Q: What does r2SCAN+rVV10 give for USe₂Br₂ (P-1)?
A: The bulk modulus B_0 is 19 GPa.

Task: estimate the Meep, on r2SCAN result for HoPdGa2 (Cmcm).
Answer: wire-grid polarizer extinction ratio at 193 nm 17.8 dB and optical transmission through the wire-grid polarizer (WGP) at 193 nm 28 %

Q: What does HSE give for Tl₃BS₃ (P2₁/m)?
A: The calculated smallest valence-to-conduction band separation at the same k-point is 2.03 eV and the calculated fundamental gap including spin–orbit effects is 1.64 eV.

Task: estimate the r²SCAN result for the (011) surface of MnFe6Si (Cmmm).
Answer: γ_surf 2.30 J/m^2

Q: What does r²SCAN give for Ta₄CoC₂ (Cmcm)?
A: The bulk modulus B_0 is 268 GPa.

Task: estimate the r²SCAN result for Mg₁₄AgIn (P3m1).
Answer: mean atomic volume 21.6 Å^3/atom

Task: estimate the r²SCAN result for AlHf₃N₄ (Pm-3m).
Answer: shear modulus G 141 GPa and Young's modulus E 358 GPa

Task: estimate the r²SCAN result for a (100) slab of AgSbTe (C2/m).
Answer: γ_surf 0.13 J/m^2

Q: What does r²SCAN give for BaHo₂PdO₅ (P4/mbm)?
A: The formation energy per atom is -2.99 eV atom⁻¹.

Q: What does r2SCAN+rVV10 give for a (012) slab of (XeF₂)(N₂O₄) (P-1)?
A: The γ_surf is 0.15 J/m^2.

Q: What does r²SCAN give for MgTi₃Co₄ (R-3m)?
A: The shear modulus G is 91 GPa and the Young's modulus E is 226 GPa.

Q: What does r²SCAN give for a (001) slab of MgZnSnO₄ (P4₁22)?
A: The ionisation energy is 6.34 eV.

Task: estimate the r²SCAN result for Pd₁₃Te₂ (C2/m).
Answer: mean atomic volume 15.8 Å^3/atom

Task: estimate the r²SCAN result for NaCl-type HoN.
Answer: formation energy per atom -2.04 eV atom⁻¹
Measurements on it find a formation enthalpy of -356 kJ/mol (rock salt).

Task: estimate the r²SCAN result for La₃Si₂O (C2/c).
Answer: ρ 5.35 g/cc, E_hull (compound itself excluded from the hull) 84 meV per atom, atomization energy per atom 5.50 eV atom⁻¹ and density of states at the Fermi level 0.55 per eV per atom

Q: What does r²SCAN give for Zr₄N (Cmce)?
A: The ρ is 6.44 g/cc, the E_hull (compound itself excluded from the hull) is -2 meV per atom, the atomization energy per atom is 6.34 eV atom⁻¹ and the density of states at the Fermi level is 0.55 per eV per atom.